Computed values

tetragonal ordered Mg0.75Zn0.25O in I4/mmm, #139, (001) biaxial strain, ε = +2.4% by DFT-PBEsol -> perpendicular strain ε⊥ along the (001) normal -1.738 %
B11 TiCu, (001) biaxial strain, ε = +2% by DFT-PBEsol -> perpendicular strain ε⊥ along the (001) normal -2.069 %